pre-reaction complex of the gas-phase oxidative addition RhCl(CO) + SiH₂Cl₂ → RhH(SiHCl₂)Cl(CO), spin triplet; PBE0-D3(BJ)//ωB97X-D3(BJ) (remark: not checked against measurements); enthalpy at 298 K relative to the separated reactants -38.4 kJ/mol